First-principles data

Task: estimate the r2SCAN+rVV10 result for a substrate-free HfO2 film 6 cation layers thick, cut parallel to the (-111) plane of the monoclinic P21/c crystal (bare, doped with 1 Zr for Hf per 44 Å² cell, dopants in the second cation layer) (remark: not checked against measurements).
Answer: mean effective co-ordination number of zirconium 6.7, mean distance from Zr to its bonded neighbours 2.139 angstrom, mean QTAIM charge of Zr 2.68 e and mean bond-vector change far from the dopant atoms 0.00 angstrom